Computed values

With DFT (r2SCAN), we obtain for BaCdOTe in P4/nmm (remark: the magnetic order is undecided) a largest atomic moment of 0.08 μB, a magnetisation of 0.01 T and a size of the spin polarisation at Fermi level of 73 %.
Calculations on Zr₃B₄ in Immm with DFT (r2SCAN) (remark: the magnetic order is undecided) yield a largest atomic moment of 0.04 μB, a magnetisation of 0.03 T, a size of the spin polarisation at Fermi level of 29 % and a lead of parallel spins over the best other order of 0.0 meV per magnetic atom.